We ran PBEsol+DMFT at 600 K on MnCs2Cl5 (Pnma) (double counting: following, kelvin: 600) and found that its magnetic-ion share of the DOS at whichever edge of that gap has the smaller share is 41 %.